amorphous HfSiO4, reaction Hf-O + H2S → Hf-SH + H-O of one molecule with one Hf-O bond, at one 2.02 Å bond picked as typical, with the attacked Hf bonded to 6 O, and the leaving O to 3 Hf at angles of 113° and 147° to the bond
functional: transition-state theory on r2SCAN+rVV10
remark: not checked against measurements; a learned potential made the glass; other bonds change too; the search is unsure in glasses with a metal; the attacked bond doesn't fully break; includes a lasting rearrangement of the glass; no tunnelling or back reaction
log10 per-bond rate (s⁻¹, equilibrated with 1 bar of gas, 400 °C): -6.7
log10 per-bond rate (s⁻¹, equilibrated with 1 bar of gas, 900 °C): -1.8